Compound	Symmetry	expt.	Functional	Result
SnGe3Te4	Amm2	-	r2SCAN+rVV10	density ρ 6.185 g cm⁻³; mean distance to the closest neighbouring atom 2.816 Å; unit cell dimension a 6.041 Å; b lattice parameter 6.053 Å; cell parameter along the c axis 12.44 Å; Ge–neighbour distance averaged over the 6 closest atoms 3.021 Å
Li2NiCu9	P-3m1	-	r2SCAN	density ρ 7.844 g cm⁻³; mean distance to the closest neighbouring atom 2.510 Å; unit cell dimension a 5.051 Å; cell parameter along the c axis 6.175 Å; Li–neighbour distance averaged over the 12 closest atoms 2.529 Å; Ni–neighbour distance averaged over the 12 closest atoms 2.515 Å
EuMg2SiGe	Cmcm	-	PBEsol	density ρ 4.710 g cm⁻³; mean distance to the closest neighbouring atom 2.705 Å; unit cell dimension a 6.107 Å; b lattice parameter 11.38 Å; cell parameter along the c axis 6.111 Å; Ge–neighbour distance averaged over the 5 closest atoms 2.662 Å
V12As3P	Fm-3	-	r2SCAN	density ρ 7.003 g cm⁻³; mean distance to the closest neighbouring atom 2.390 Å; unit cell dimension a 9.369 Å; P–neighbour distance averaged over the 12 closest atoms 2.585 Å; As–neighbour distance averaged over the 12 closest atoms 2.630 Å
Li5AgV2S6Se2	Cm	-	r2SCAN	density ρ 2.321 g cm⁻³; mean distance to the closest neighbouring atom 2.281 Å; unit cell dimension a 14.21 Å; b lattice parameter 8.590 Å; cell parameter along the c axis 8.399 Å; cell angle beta (conventional cell) 123.9 °
Sc12SbAsSe10	C2/m	-	r2SCAN	density ρ 5.050 g cm⁻³; mean distance to the closest neighbouring atom 2.706 Å; unit cell dimension a 12.92 Å; b lattice parameter 11.69 Å; cell parameter along the c axis 6.752 Å; cell angle beta (conventional cell) 100.2 °
K3Na3Cd3SnPb2S12	C2	-	r2SCAN	density ρ 3.660 g cm⁻³; mean distance to the closest neighbouring atom 2.605 Å; unit cell dimension a 22.29 Å; b lattice parameter 8.761 Å; cell parameter along the c axis 7.056 Å; cell angle beta (conventional cell) 108.4 °
Mg2Hf2Pt4Sb3As	C2	-	r2SCAN	density ρ 10.89 g cm⁻³; mean distance to the closest neighbouring atom 2.691 Å; unit cell dimension a 8.853 Å; b lattice parameter 12.59 Å; cell parameter along the c axis 6.252 Å; cell angle beta (conventional cell) 134.6 °
IrRh5Co8	C2	-	PBEsol	density ρ 11.72 g cm⁻³; mean distance to the closest neighbouring atom 2.475 Å; unit cell dimension a 4.411 Å; b lattice parameter 18.02 Å; cell parameter along the c axis 4.411 Å; cell angle beta (conventional cell) 107.9 °
ZrFeGa	P-62m	-	PBEsol	density ρ 7.941 g cm⁻³; mean distance to the closest neighbouring atom 2.561 Å; unit cell dimension a 6.969 Å; cell parameter along the c axis 3.234 Å; Fe–neighbour distance averaged over the 6 closest atoms 2.574 Å
CaFeO2	P4/mmm	-	r2SCAN	density ρ 4.547 g cm⁻³; mean distance to the closest neighbouring atom 2.267 Å; Ca–neighbour distance averaged over the 6 closest atoms 2.269 Å; Fe–neighbour distance averaged over the 6 closest atoms 2.269 Å
BaTa2Se2S4	Cm	-	HSE06	density ρ 5.192 g cm⁻³; mean distance to the closest neighbouring atom 2.427 Å; unit cell dimension a 11.89 Å; b lattice parameter 4.720 Å; cell parameter along the c axis 9.553 Å; cell angle beta (conventional cell) 110.4 °
Cs2AgCoI5Cl	Cm	-	HSE06	density ρ 4.535 g cm⁻³; mean distance to the closest neighbouring atom 2.802 Å; unit cell dimension a 13.99 Å; b lattice parameter 8.030 Å; cell parameter along the c axis 7.229 Å; cell angle beta (conventional cell) 96.00 °
Ti2Co3Cu3	Fmmm	-	r2SCAN	density ρ 8.215 g cm⁻³; mean distance to the closest neighbouring atom 2.472 Å; unit cell dimension a 6.714 Å; b lattice parameter 7.259 Å; cell parameter along the c axis 7.684 Å; Cu–neighbour distance averaged over the 12 closest atoms 2.555 Å
Zn3CdSSe2Te	Pm	-	PBEsol	density ρ 5.366 g cm⁻³; mean distance to the closest neighbouring atom 2.437 Å; unit cell dimension a 7.070 Å; b lattice parameter 4.083 Å; cell parameter along the c axis 7.122 Å; cell angle beta (conventional cell) 109.5 °
TaV3CrRh	Pm	-	r2SCAN	density ρ 9.809 g cm⁻³; mean distance to the closest neighbouring atom 2.583 Å; V–neighbour distance averaged over the 8 closest atoms 2.615 Å; Ta–neighbour distance averaged over the 8 closest atoms 2.637 Å
Cu4Ag4Al	Cm	-	r2SCAN	density ρ 9.099 g cm⁻³; mean distance to the closest neighbouring atom 2.646 Å; unit cell dimension a 11.76 Å; b lattice parameter 3.757 Å; cell parameter along the c axis 8.289 Å; cell angle beta (conventional cell) 134.7 °
K2SBr6	Fm-3m	-	HSE06	density ρ 3.452 g cm⁻³; mean distance to the closest neighbouring atom 2.744 Å; unit cell dimension a 10.43 Å; nearest-neighbor distance averaged over Br atoms 2.474 Å
Y4O3	Fmmm	-	r2SCAN	density ρ 5.843 g cm⁻³; mean distance to the closest neighbouring atom 2.387 Å; O–neighbour distance averaged over the 6 closest atoms 2.418 Å
Ca2ZrSnP3N	Pm	-	r2SCAN	density ρ 4.049 g cm⁻³; mean distance to the closest neighbouring atom 2.485 Å; unit cell dimension a 6.901 Å; b lattice parameter 3.650 Å; cell parameter along the c axis 6.951 Å; cell angle beta (conventional cell) 111.6 °
trichromium silicide	Pm-3n	density 6430 kg/m³ (A15), a = 4.56 Å (cubic)	r2SCAN	density ρ 6.833 g cm⁻³; mean distance to the closest neighbouring atom 2.302 Å; unit cell dimension a 4.472 Å; Cr–neighbour distance averaged over the 14 closest atoms 2.599 Å
NiPtAl2O8	Pmmm	-	r2SCAN	density ρ 6.388 g cm⁻³; mean distance to the closest neighbouring atom 1.874 Å; unit cell dimension a 2.932 Å; b lattice parameter 6.202 Å; cell parameter along the c axis 6.228 Å; Pt–neighbour distance averaged over the 6 closest atoms 1.937 Å
KReCl6	Fm-3m	-	r2SCAN	density ρ 2.278 g cm⁻³; mean distance to the closest neighbouring atom 2.415 Å; unit cell dimension a 10.85 Å; nearest-neighbor distance averaged over Cl atoms 2.316 Å
MgGaAlSe2STe	P1	-	HSE06	density ρ 3.956 g cm⁻³; mean distance to the closest neighbouring atom 2.387 Å; unit cell dimension a 5.726 Å; b lattice parameter 5.951 Å; cell parameter along the c axis 6.692 Å; Se–neighbour distance averaged over the 3 closest atoms 2.471 Å
CrFe3Co4	Fmm2	-	PBEsol	density ρ 9.336 g cm⁻³; mean distance to the closest neighbouring atom 2.404 Å; unit cell dimension a 4.868 Å; b lattice parameter 7.810 Å; cell parameter along the c axis 8.519 Å; Cr–neighbour distance averaged over the 12 closest atoms 2.430 Å
Ca3SnGe5P6	Cm	-	r2SCAN+rVV10	density ρ 4.127 g cm⁻³; mean distance to the closest neighbouring atom 2.579 Å; unit cell dimension a 6.671 Å; b lattice parameter 11.56 Å; cell parameter along the c axis 8.518 Å; cell angle beta (conventional cell) 105.1 °
Al4Sb3P	Imma	-	HSE06	density ρ 3.705 g cm⁻³; mean distance to the closest neighbouring atom 2.506 Å; unit cell dimension a 8.491 Å; b lattice parameter 10.46 Å; cell parameter along the c axis 10.17 Å; P–neighbour distance averaged over the 4 closest atoms 2.430 Å
Hf4TaSb4	I4/m	-	r2SCAN	density ρ 10.48 g cm⁻³; mean distance to the closest neighbouring atom 2.910 Å; unit cell dimension a 10.76 Å; cell parameter along the c axis 3.784 Å; Hf–neighbour distance averaged over the 12 closest atoms 3.204 Å; Ta–neighbour distance averaged over the 12 closest atoms 3.063 Å
Cu4In2SnSb	Pm	-	PBEsol	density ρ 8.550 g cm⁻³; mean distance to the closest neighbouring atom 2.594 Å; unit cell dimension a 5.216 Å; b lattice parameter 4.063 Å; cell parameter along the c axis 6.637 Å; cell angle beta (conventional cell) 90.19 °
Zn4STeSe2	Pm	-	PBEsol	density ρ 5.244 g cm⁻³; mean distance to the closest neighbouring atom 2.417 Å; unit cell dimension a 6.950 Å; b lattice parameter 4.023 Å; cell parameter along the c axis 13.33 Å; cell angle beta (conventional cell) 100.1 °
HfZr3O8	Pm	-	r2SCAN	density ρ 7.997 g cm⁻³; mean distance to the closest neighbouring atom 2.142 Å; unit cell dimension a 5.565 Å; b lattice parameter 3.338 Å; cell parameter along the c axis 6.486 Å; cell angle beta (conventional cell) 90.27 °
Cu2Ni3Pd2	Cm	-	r2SCAN	density ρ 10.05 g cm⁻³; mean distance to the closest neighbouring atom 2.499 Å; unit cell dimension a 8.143 Å; b lattice parameter 3.692 Å; cell parameter along the c axis 5.737 Å; cell angle beta (conventional cell) 98.45 °